{"formula": "one Xe atom on freestanding graphene perforated by a six-carbon, single-hexagon pore", "case": "at the vdW adsorption minimum", "xc": "HSE06-D3(BJ) on r2SCAN+rVV10 geometries", "μ_anti,max (PAW sphere) [Bohr magnetons]": 0.58, "maximum local moment magnitude, PAW-sphere integrated [Bohr magnetons]": 0.58}
{"formula": "one C atom on free-standing graphene with a six-atom hole (one ring)", "case": "where it lands", "xc": "r2SCAN+rVV10", "μ_anti,max (PAW sphere) [Bohr magnetons]": 0.57, "maximum local moment magnitude, PAW-sphere integrated [Bohr magnetons]": 0.80}